First-principles data

[RPBE] a single Bi adatom on bare TiC(100) (remark: the same calculation in r2SCAN+rVV10 missed its lab check on barriers): hopping diffusion barrier in the easiest direction = 0.202 eV
[harmonic transition-state theory on r²SCAN+rVV10//rev-vdW-DF2] splitting of surface-bound Mo(NH3)I2 into surface-bound Mo(NH3)I and one iodine adatom on the (001) face of beta-Mo2N terminated by molybdenum and nitrogen (remark: the same calculation in rev-vdW-DF2 missed its lab check on barriers; the saddle has no imaginary mode on a rigid slab; the saddle is mainly another motion than the bond's breaking): log10 of the forward rate constant in s⁻¹ (200 °C) = 12.4, log10 of the forward rate constant in s⁻¹ (300 °C) = 12.4, log10 of the forward rate constant in s⁻¹ (400 °C) = 12.5, log10 of the backward rate constant in s⁻¹ (300 °C, per site at unit coverages) = 9.3
[r²SCAN+rVV10] single zirconium adatom at an A-type step, with its square microfacet, on Ag(111) (remark: this method missed its lab check on metal adatoms; the adatom is metastable, as it's lower once it enters or rearranges the surface; functionals disagree on its spin): adsorption energy at the step's foot, from the free atom (negative if bound) = -4.011 eV
[DFT (r2SCAN)] InGaZnO4 (R3m) with Ta on 6.25% of the Zn sites (7.7×10²⁰ cm⁻³), crystal with Ga and Zn in separate layers, periodic array of neutral dopants, at the undoped r2SCAN lattice, site symmetry m, no spin-orbit coupling (remark: the same calculation in HSE06 missed its lab check): Fermi level above the valence band edge = 3.438 eV, rise of the absorption edge = 1.712 eV, optical effective mass of the electrons = 0.623 m_e, unscreened plasma energy = 2.26 eV